Computed values

a rearranged form of bare C54-TiSi2(001), after adsorbing 7.7 H per nm² (1.57 nm² cell) was studied in r2SCAN+rVV10 (remark: a rebuilt layer, which a real surface needn't reach; from a provisional projection), where its mean ICOHP of the intact back bonds to Si, Ti before the modification (surface Si bonded to 1 H of the added atoms) equals -2.45 eV and its mean ICOHP of the intact back bonds to Si, Ti after the modification (surface Si bonded to 1 H of the added atoms) equals -2.04 eV.